| Compound | Symmetry | Method | Calculated minimum direct band gap [eV] |
|---|---|---|---|
| TiLa2CaO6 | R3, no. 146 | HSE06 | 5.276 |